First-principles data

We ran RPBE on r2SCAN geometries on Au on W's site in amorphous W2C (mean over sites) (remark: not checked against measurements; a learned potential made the glass; some hops end in hardly any well; only 2 sites gave a value; sites were chosen for an easy hop of the host's atom) and found that its barrier to hop into a neighbouring W vacancy is 0.55 eV.

When silicon in place of an tungsten atom in amorphous WN (average over sites) is calculated with RPBE on r2SCAN geometries (remark: not checked against measurements; a learned potential made the glass; some hops don't start from their lowest state; sites were chosen for an easy hop of the host's atom), the barrier to hop into a neighbouring W vacancy is 0.48 eV.

We ran r2SCAN meta-GGA on beryllium in place of an tungsten atom in amorphous WN (average over sites) (remark: not checked against measurements; a learned potential made the glass; only 1 site gave a value; sites were chosen for an easy hop of the host's atom) and found that its barrier to hop into a neighbouring W vacancy is 0.34 eV.

We ran RPBE on r2SCAN geometries on Ir on W's site in amorphous W50Si20N30 (mean over sites) (remark: not checked against measurements; a learned potential made the glass; the glass settled further at some sites; other atoms move most in some hops; sites were chosen for an easy hop of the host's atom) and found that its barrier to hop into a neighbouring W vacancy is 0.74 eV and its activation energy of the vacancy hop relative to W's own (barrier difference less binding) is -0.91 eV.